Simulation summary

Compound	Space group	Case	Theory	Remark	Result
ThIrP	P3m1	-	DFT-PBEsol	-	V/N 19 Å3/atom
LuLi3F6	P312	-	r2SCAN+rVV10	-	E_form -3.6 eV atom⁻¹
PrMgNi4	F-43m	-	DFT (r2SCAN)	-	E_form -0.2 eV atom⁻¹
half-Heusler ZnLiSb	-	gap: HSE06, wavelength: 2000, thickness: 500	r2SCAN with spin-orbit coupling, by independent particles and with the shift to HSE06's gap, where absorption reaches 1 per μm	by direct transitions alone, 0.66 eV above the indirect gap	absorption onset (α = 1 μm⁻¹) with SOC 1.62 eV